{"compound": "MgPtV₆", "space_group": "Pm3̄, cubic", "method": "r2SCAN+D3(BJ)", "remark": "doubtful: the average over energy may be far from the value at the Fermi level itself, and can even change the other way", "average DOS within approximately ±0.2 eV of the Fermi level [states/eV per atom]": 1.105}
{"compound": "Ti4C2AsP", "space_group": "P-6m2", "method": "PBEsol", "average DOS within approximately ±0.2 eV of the Fermi level [states/eV per atom]": 0.580, "polycrystalline shear modulus in the Voigt-Reuss-Hill approximation [GPa]": 86.21, "isotropic Young's modulus in the Voigt–Reuss–Hill (VRH) scheme [GPa]": 224.5, "elastic stiffness coefficient c11 [GPa]": 247.8, "elastic stiffness coefficient c12 [GPa]": 160.9, "elastic stiffness coefficient c13 [GPa]": 141.3}
{"compound": "YSc₂", "space_group": "I4/mmm, tetragonal", "method": "PBEsol", "average DOS within approximately ±0.2 eV of the Fermi level [states/eV per atom]": 1.724, "Fermi-surface average of v_F [10⁵ m/s]": 2.488, "polycrystalline shear modulus in the Voigt-Reuss-Hill approximation [GPa]": 24.34, "isotropic Young's modulus in the Voigt–Reuss–Hill (VRH) scheme [GPa]": 62.69, "elastic stiffness coefficient c11 [GPa]": 91.49, "elastic stiffness coefficient c12 [GPa]": 13.64}
{"compound": "MoNb₅", "space_group": "Cmmm, orthorhombic", "system": "-3.6% uniaxial strain along [010], other dimensions held", "method": "r2SCAN", "average DOS within approximately ±0.2 eV of the Fermi level [states/eV per atom]": 1.135, "elastic strain energy [meV atom⁻¹]": 15.43, "stress along the uniaxial loading direction (positive for tension) [GPa]": -8.311}